Computed values

densified vitreous SiO2, one CO2 molecule, at the bottleneck of one simulation cell, within a ring of 8 Si and 8 O, centered 1.85 Å from the nearest atom of the unperturbed glass, shortest contact C···O 2.39 Å
functional: r2SCAN+rVV10
remark: the glass is a bond-switching model
length of the hop over the barrier: 1.8 Å
largest net move of an atom of the glass in the hop over the barrier: 0.4 Å
barrier of that single hop from its shallower side (at coarser settings): 0.28 eV
barrier of that single hop from its deeper side (at coarser settings): 0.76 eV